DFT results

- orthorhombic Si₇C₅Ge₂ in Imm2, orthorhombic, neutral v_Si (site 3 of 4), 28-atom simulation cell: r2SCAN+SOC D(E) averaged from about 0.4 eV below to about 0.4 eV above E_F 0.141 states/eV per atom
- WPd7 in I4/mmm: rev-vdW-DF2 D(E) averaged from about 0.4 eV below to about 0.4 eV above E_F 0.870 states/eV per atom
- Au2Ag in Pnma, (100) surface, 11.6 Å film: vdW-DF-C09 D(E) averaged from about 0.2 eV below to about 0.2 eV above E_F 0.307 states/eV per atom
- orthorhombic cadmium zinc sulfide Cd₄ZnS₅(010) surface in Imm2, orthorhombic, 10.2 Å thick layer: DFT (PBEsol) CBM depth below vacuum 4.30 eV
- monoclinic yttrium scandium gallium nitride YSc₂Ga₃N₆ in C2/m, monoclinic: DFT (r2SCAN) unit-cell parameter a 5.463 Å, b lattice parameter 9.591 Å, unit-cell parameter c 5.299 Å
- cubic molybdenum selenide MoSe₂ in Pa-3, cubic: DFT (PBEsol) volume per atom 19.7 A^3/atom
- orthorhombic rubidium gold cadmium sulfide RbAuCdS₂ in Pcca, orthorhombic: hybrid DFT (HSE06) ΔH_f -0.81 eV/atom
- cubic rubidium rhodium hydride Rb₃RhH₆(110) surface in Fm-3m, cubic, 12.2 Å thick layer: optB86b-vdW CBM depth below vacuum 2.07 eV
- tetragonal intermetallic Rh₄Cu(110) surface in I4/m, tetragonal, 4.2 Å thick layer: HISS (remark: doubtful: it includes the strain energy of another functional's geometry) surface formation energy 2.71 J m⁻²
- rhombohedral rubidium calcium chloride RbCaCl₃ in R3c, rhombohedral, neutral Rb_Ca, 40-atom simulation cell: DFT (r2SCAN) theoretical width of the largest electronic gap close to E_F 5.826 eV, theoretical electronic gap between occupied and empty levels 0.000 eV
- tetragonal K₃RbCu₂Au₂Cl₄Br₈ in P-4m2, tetragonal: MACE-MPA-0+D3(BJ) (machine-learned potential) highest Gamma-point phonon wavenumber of the calculated cell 361.2 cm^-1
- rhombohedral tin germanide SnGe₃ in R-3m, rhombohedral: DFT (r2SCAN) unit-cell parameter a 4.180 Å, unit-cell parameter c 40.98 Å